Calculated properties

Q: What does DFT-r2SCAN give for LaCaNa6Te2 [P4/nmm]?
A: The E_f is -0.69 eV/atom.